Q: What does PET-OMat-S (machine-learned potential) give for MnFeCo3Ni3 [Pmmm]?
A: The Voigt–Reuss–Hill shear modulus is 81.38 GPa and the Hill-averaged Young's modulus is 209.4 GPa.

Task: estimate the PBE+D3(BJ) result for W3ReSe8 [P-6m2] (at 6 GPa).
Answer: relative volume variation -8.165 %

Task: estimate the DFT-r2SCAN result for SrCaTi2O6 [P4mm] (on the lattice of SrPbTi2O6) (remark: doubtful).
Answer: conduction-band effective mass 0.66 m_0

Q: What does MACE-MPA-0 (machine-learned potential) give for Pt₃Zn₃Sn₂ [Pmm2] (-1% uniaxial strain along [100])?
A: The cell volume per atom is 17.1 A^3/atom.